Computed values

| Formula | Symmetry | Functional | Result |
|---|---|---|---|
| MgZrN2 | I41/amd | r2SCAN | electron density of states mass 0.40 m_e; effective density of conduction states at 300 K 6.3e+18 per cm³; distance to the next conduction band 1.84 eV; hole mass 0.60 m_e; hole density of states mass 1.3 m_e; effective density of valence states at 300 K 3.7e+19 per cm³ |
| Cu3Mn4O12 | Im-3 | r2SCAN+U | log moment slope with log volume 0.80; hydrostatic bulk modulus 215 GPa |
| CsRbCo2Br8 | P-1 | HSE06 | calculated band gap 2.2 eV |
| ZrSi2 | Pnma | r2SCAN | elastic constant (C11) 194 GPa; elastic constant (C12) 93.6 GPa; elastic constant (C13) 26.2 GPa; elastic constant (C22) 269 GPa; elastic constant (C23) 66.8 GPa; elastic constant (C33) 255 GPa |
| C12H12FN5O3 | P-1 | r2SCAN+rVV10 | distance to the next valence band 0.06 eV |
| BaCuThS4 | P21/m | r2SCAN | volume 24 Å³/atom |
| Ni4ZnSb | C2/m | r2SCAN | elastic constant (C44) 58.4 GPa; elastic constant (C55) 32.6 GPa; elastic constant (C66) 64.2 GPa; elastic constant (C15) 17.7 GPa; elastic constant (C25) -24.4 GPa; elastic constant (C35) -7.7 GPa |
| Cu2GeS3 | Imm2 | r2SCAN | bulk modulus 82 GPa |
| InNbSeS | P3m1 | r2SCAN | wavelength (dip in reflectance) 720 nm; reflectance (dip in reflectance) 32 % |
| Ti3PtO | I4/mcm | r2SCAN | formation energy -1.6 eV/atom |
| Ba2Pt3AgIn4 | P-4m2 | r2SCAN | interband ε2 (0.5 eV) 69; interband ε2 (0.75 eV) 44; interband ε2 (1 eV) 28; interband ε2 (1.25 eV) 26; interband ε2 (1.5 eV) 23; interband ε2 (2 eV) 15 |
| LiV2O3(PO4) | P21 | r2SCAN+U | magnetic moment 0.2 μB/atom |